According to r2SCAN+rVV10, the (10-1) surface of Fr4Sr3CaBi4 (Pm) has a γ_surf of 0.36 J/m².
At the r²SCAN level, AlMo4N5 (P3m1) shows a calculated density of 8.25 g cm⁻³, an energy relative to the most stable decomposition products of 89 meV atom⁻¹, an E_coh of 5.68 eV/atom and a total density of states (TDOS) at EF of 0.36 per eV per atom.
According to r²SCAN, V2Cr3Si (Cmmm) has a calculated density of 6.24 g cm⁻³, an energy relative to the most stable decomposition products of 106 meV atom⁻¹, an E_coh of 4.27 eV/atom and a total density of states (TDOS) at EF of 0.60 per eV per atom.
At the spin-polarised G₀W₀@HSE06 (with PBEsol+U's spin-orbit coupling added) level, InMoO3 (R32) (start: HSE06) shows an Eg (HSE06+G0W0+SOC) of 2.30 eV, an exchange splitting of the conduction band minimum from G0W0 on top of HSE06 including spin-orbit coupling of 0.00 eV and an E(lowest empty d) − E_CBM (G₀W₀/HSE06 + SOC) of 1.31 eV.
At the r²SCAN level, Ge2La3Mg3Pt (P-62m) shows a computed electronic band gap of 0.00 eV.
At the r²SCAN level, the (130) face of NbNiSi (Cmcm) shows a workfunction of 4.49 eV.
According to r²SCAN, Ba2CrMn2O2P2 (I4/mmm) has a magnetic moment per atom of 0.00 μB/atom.
According to r²SCAN, NaZnAlN2 (P21/c) has an average volume per atom of 11.8 Å³/atom.
At the r2SCAN+U level, FeOCl (iron(III) oxychloride) (Pca21) shows a calculated density of 2.78 g cm⁻³ and an energy relative to the most stable decomposition products of 83 meV atom⁻¹. In experiments on FeOCl (Pmmn), the density is 3.606 g/cm³ (single crystal, X-ray density).
At the r²SCAN level, AlCa3Sb4Sc (P21) shows a ΔEf of -0.92 eV/atom.
According to HSE06, Ba2ClMnO7Si2 (P4bm) has a computed electronic band gap of 4.24 eV.
According to r²SCAN, Ba3Sn3Bi4 (P2/m) has a calculated density of 6.91 g cm⁻³, an energy relative to the most stable decomposition products of 19 meV atom⁻¹, an E_coh of 3.18 eV/atom and a total density of states (TDOS) at EF of 0.30 per eV per atom.
According to r²SCAN, the (210) face of A15 triniobium aluminide (Pm-3n) has a γ_surf of 2.17 J/m².
At the r2SCAN+rVV10 level, Ag2Ba4Bi2PbPo2Te4 (R-3m) shows a magnetic moment per atom of 0.00 μB/atom.
At the r²SCAN level, ZnAl2S4 (zinc aluminum sulfide) (P1) shows a shear modulus G of 15 GPa and an E of 36 GPa.
At the the learned potential PET-MAD, at its own relaxed structure and not DFT's level, N3Si2Y (P213) shows a MLIP-relaxed volume of 14.43 Å³/atom, a ML-potential energy of formation for structures optimised with the same potential of -1.238 eV/atom and a ΔE_MLIP vs. competing phases (all phases MLIP-relaxed) of 212 meV atom⁻¹.